First-principles data

optB88-vdW//rev-vdW-DF2 predicts that the reaction cyclo[C(CHCH2)CHCHCHCHCH]* + O* → cyclo[C(CHCH)CHCHCHCHCH]* + OH* on Ru(0001) (remark: not checked against measurements) has a reaction energy (each species adsorbed separately) of 0.54 eV. HSE06 hybrid DFT predicts that a-HfO2/a-InGa3Zn2O8 interface with a nearby oxygen vacancy (at a depth of 2.0 Å in amorphous HfO2 from interface 2, 3-fold coordinated by Hf, E_F = E_VBM of a-InGa3Zn2O8, relative to molecular O2) (remark: one site in one model; not converged with the cell's size; a lower structure may be missing; not checked against measurements) has a formation energy (charge +2) of -1.49 eV. r2SCAN+rVV10 gives Si(NMe2)4 adsorbed on bare Cu(111) (1.14 intact molecules per nm²) a shortest bond from adsorbate H to surface Cu of 2.01 Å, a largest change in C-H bond length on adsorption of 0.025 Å, a largest change in C-N bond length on adsorption of -0.016 Å and a largest change in Si-N bond length on adsorption of 0.010 Å. r2SCAN meta-GGA predicts that Gd,Nb co-doped antipolar orthorhombic Pbca HfO2 with 6.25% Gd and 6.25% Nb on the cation sites (zero pressure, one Hf28Gd2Nb2O64 SQS) (remark: not checked against measurements) has an energy relative to the polar Pca21 phase of -13.9 meV per formula unit. r2SCAN+rVV10 gives the reaction H* + H* → H2(g) (recombinative desorption) at neighbouring atoms of two dimers in one row (Si-H and Si-H) on otherwise clean Si(001)-2×1 with one As atom as the first atom's dimer partner (periodic surface cell, 2.36 nm²) (remark: a bare dimer is flat rather than buckled in some state) a H-H distance at the transition state (a bond that the reaction forms) of 0.80 Å, a Si-H distance at the transition state (a bond that the reaction breaks, shorter of two) of 2.25 Å, a Si-H distance at the transition state (a bond that the reaction breaks, longer of two) of 2.28 Å and a lower bound on the transition state's imaginary frequency of 228 cm-1. r2SCAN meta-GGA predicts that a Zn atom (bonded to 3 O; 2.12 Å from the defect) at an O vacancy (charge 0; the missing O was bonded to 2 In and 2 Zn; nearest metals In at 1.4 Å, Zn at 2.1 Å, In at 2.7 Å, Zn at 3.2 Å and Zn at 3.3 Å) in a-In-Zn-O (cation ratio In:Zn = 1:3) (remark: not checked against measurements; a learned potential made the glass; includes a lasting rearrangement of the glass; with the core hole its sign may differ) has an initial-state Zn 1s binding-energy shift (relative to its element's mean in the defect-free film) of 0.71 eV and an initial-state Zn 1s binding-energy shift (relative to the same atom without the defect) of 0.30 eV. DFT (PBEsol) gives the band of the antisymmetric C-H stretch of CH3 bonded to O (the lower in wavenumber of 2 such; 2 modes per cell) at the reacting site after the step Si-H* + Si(nPr)(OMe)3 → Si-Si(nPr)(OMe)2* + MeOH on (2×1)-reconstructed Si(100) surface with each dimer atom capped by a single H (supercell cross-section 1.2 nm²) (remark: not checked against measurements; the product may have lower forms) an infrared intensity (per cell, field normal to the surface) of 4.1 km/mol. r2SCAN meta-GGA gives an O atom (neighbours Ga at 1.92 Å (which has 4 O), In at 2.16 Å (5 O), In at 2.26 Å (5 O), In at 2.49 Å (5 O); 2.73 Å from the defect) at an O vacancy holding one H (charge +1; as H on metal; the missing O was bonded to 2 In, 1 Ga and 1 Zn; nearest metals Ga at 2.0 Å, In at 2.0 Å, In at 2.5 Å, Zn at 2.8 Å and Zn at 3.5 Å) in a-InGaZnO4 at a low density of 4.75 g/cm³ (remark: such values missed their lab check; a learned potential made the glass) a quadrupole coupling C_Q of ¹⁷O of 2.60 MHz and a field-gradient asymmetry η of 0.70. ωB97X-D3(BJ) gives gaseous As(SiH3)2⁻ (singlet, anion of: bis(silyl)arsenic) a As-Si distance (center to ligand) of 2.281 Å and a Si-As-Si angle of 90 degrees. harmonic transition-state theory on r2SCAN+rVV10//rev-vdW-DF2 predicts that decomposition of adsorbed CH2C(O)CHCO to adsorbed CH2C(CH)O and adsorbed CO on the Ni(111) surface (remark: the same calculation in rev-vdW-DF2 missed its lab check on barriers) has a log10 of the forward rate constant in s⁻¹ (200 °C) of 4.9, a log10 of the forward rate constant in s⁻¹ (300 °C) of 6.4, a log10 of the forward rate constant in s⁻¹ (400 °C) of 7.5 and a log10 of the backward rate constant in s⁻¹ (300 °C, per site at unit coverages) of 4.0. r2SCAN+rVV10 gives the band of the symmetric N-H stretch of hydrogen-bonded NH2 bonded to Si (one mode per cell) at the reacting site after the step N-H* + HfCp(NMe2)3 → N-Hf(C5H5)(NMe2)2* + HNMe2 on NH2/NH-terminated β-Si3N4(0001) (6.0 NH2 nm⁻², 6.0 NH nm⁻²) (supercell cross-section 1.5 nm²) (remark: the product may have lower forms) a mean length of the stretching bonds of 1.016 Å, a Cartesian force constant between the bond's two atoms (along the bond) of 39.9 eV/Å² and a hydrogen-bond length from H to N of 2.19 Å. transition-state theory on optB88-vdW//r2SCAN+rVV10 (no better than guessing on published processes) gives the initial uptake of bis(ethylcyclopentadienyl)ruthenium after the inhibitor methoxytrimethylsilane (100 Pa; a layer with a one-molecule gap in each cell wherever it stays) on bare Ru(0001) versus amorphous Si3N4 with 4.3 NH2 and 4.3 NH per nm² (precursor at 10 Pa) (remark: r2SCAN+rVV10 missed its lab check on sticking probabilities; first steps on ideal surfaces, not a film's selectivity; one patch of a glass that a learned potential made; the slab has a lower form; this approach missed its lab check on selectivity; uptake on Ru(0001) is rough; uptake on Si3N4 is rough) a log10 of the uptake rate on Ru(0001) over that on Si3N4 (150 °C) of 17.4, a log10 of the uptake rate on Ru(0001) over that on Si3N4 (250 °C) of 14.1 and a log10 of the uptake rate on Ru(0001) over that on Si3N4 (350 °C) of 11.8. DFT (PBEsol) predicts that AlN (wurtzite), Zn content 8.33% and Hf content 8.33% of cation sites ((0001) film, 0% biaxial strain, one Al40Zn4Hf4N48 SQS, single-domain) (remark: the same calculation in r2SCAN+rVV10 missed its lab check) has a piezoelectric constant d33,f of a clamped film (along its normal) of 6.24 pm/V. DFT-LDA gives wurtzite AlN doped with 33.3% Y on the cation sites (no applied stress, one SQS realization with cell contents Al32Y16N48, uniformly poled (one domain)) (remark: not checked against measurements) an elastic constant C11 of 255 GPa, an elastic constant C12 of 139 GPa, an elastic constant C13 of 127 GPa, an elastic constant C33 of 218 GPa and an elastic constant C44 of 75 GPa. ωB97M-V//ωB97X-D3(BJ) gives gaseous AlCl(OH)2 (name: chlorodihydroxoaluminium) a Al 3s share of the extra electron's orbital in the relaxed anion of 36 %, a Al 3p share of the extra electron's orbital in the relaxed anion of 28 %, a O 2p share of the extra electron's orbital in the relaxed anion of 8 %, a Cl 3p share of the extra electron's orbital in the relaxed anion of 8 %, a share of the extra electron's orbital in the relaxed anion that lies outside the free atoms' occupied shells of 13 % and a root-mean-square radius of the extra electron's orbital in the relaxed anion of 2.1 Å. harmonic transition-state theory on RPBE//rev-vdW-DF2 gives the reaction CH3C(CH)CH2* + O* → CH3C(CH)CH* + OH* on the W(110) surface a log10 of the forward rate constant in s⁻¹ (200 °C, per site at unit coverages) of -0.3, a log10 of the forward rate constant in s⁻¹ (300 °C, per site at unit coverages) of 2.1, a log10 of the forward rate constant in s⁻¹ (400 °C, per site at unit coverages) of 3.8 and a log10 of the backward rate constant in s⁻¹ (300 °C, per site at unit coverages) of 8.3. HSE06 on r2SCAN geometries gives an O atom (bonded to 2 In and 1 Ga; 3.14 Å from the defect) at an O vacancy (charge +2; the missing O was bonded to 1 In and 2 Ga; nearest metals In at 1.9 Å, Ga at 2.0 Å, Ga at 2.1 Å, In at 3.3 Å and In at 3.4 Å) in a-In-Ga-O (cation ratio In:Ga = 1:2) (remark: such values missed their lab check; a learned potential made the glass; includes a lasting rearrangement of the glass) a quadrupole coupling C_Q of ¹⁷O of 2.84 MHz. RPBE//rev-vdW-DF2 predicts that the surface reaction SiI4* → SiI3* + I* on the Si-terminated IrSi(011) surface (axes b < a < c) (remark: it probably has a faster way to split; an earlier saddle may be higher; a reactant or product has no intact minimum) has an energy of the transition state relative to the gas-phase reactant of -0.11 eV. HSE06 on r2SCAN geometries gives a Zn atom (bonded to 5 O; to 4 O without the defect; 3.55 Å from the defect) at an O vacancy holding one H (charge -1; as H on metal; the missing O was bonded to 1 In, 1 Ga and 2 Zn; nearest metals Zn at 2.0 Å, Ga at 2.0 Å, In at 2.1 Å, Zn at 2.3 Å and Zn at 3.4 Å) in a-InGaZnO (In:Ga:Zn = 1:1:2) (remark: such values missed their lab check; a learned potential made the glass; it may ionize in a larger cell; metals trap two of the electrons, and in HSE06 such forms are almost never as stable as charge +1; the sign means little, as η is near 1) a quadrupole coupling C_Q of ⁶⁷Zn of 15.3 MHz. B2GP-PLYP-D3(BJ)//ωB97X-D3(BJ) predicts that the gas-phase dissociative ionization e⁻ + Hf(vinyl)Cl3 → HfCl3 + C2H3⁺ + 2 e⁻ (remark: not checked against measurements) has a thermochemical threshold energy at 0 K of 12.37 eV. RPBE//rev-vdW-DF2 predicts that BOC(CH3)(CHC(CH3)(O)) adsorbed on Ir(111) (remark: the same calculation in rev-vdW-DF2 missed its lab check; some starts fell apart, so it may be short-lived) has a formation energy (against BH3(g), H2O(g), CH4(g) and H2(g)) of 4.49 eV. transition-state theory on PBE0-D3(BJ) on r2SCAN+rVV10 geometries gives one CO2 molecule in amorphous SiO2 of low density (remark: not checked against measurements; the glass is a bond-switching model; may hold only below about 10^4 Pa; uncertain by an order of magnitude or more; a real film may be far more permeable; in some cells what the saddle joins is unconfirmed, or a lower path may be missing, or the top is approximate, as no saddle converged, or one of the path's saddles is unconfirmed, so the barrier may be too low) a log10 of the permeability in mol/(m s Pa) (dilute gas, 25 °C, median over 5 cells) of -12.2. r2SCAN+rVV10 predicts that the reaction Zn* + PMe3(g) → Zn(PMe3)* at a top Zn atom (originally bonded to 4 F and 1 O) on surface-fluorinated wurtzite ZnO(10-10), θ(F) = 11.9 nm⁻² (1.34 nm^2 surface supercell) (remark: not checked against measurements; a state may be metastable; the surface is metastable, as it has a lower form) has a reaction energy of the ligand's uptake of -1.50 eV. r2SCAN meta-GGA predicts that an O atom (bonded to 3 Ga; to 1 In and 2 Ga without the defect; 3.38 Å from the defect) at interstitial H (charge -1; as a hydroxyl; nearest metals Zn at 2.4 Å, In at 2.7 Å, In at 2.8 Å, Ga at 2.8 Å and Ga at 3.0 Å) in a-InGaZnO (In:Ga:Zn = 1:3:2) (remark: such values missed their lab check; a learned potential made the glass; it may ionize in a larger cell; metals trap two of the electrons, and in HSE06 such forms are almost never as stable as charge +1) has a quadrupole coupling C_Q of ¹⁷O of 4.20 MHz and a field-gradient asymmetry η of 0.33.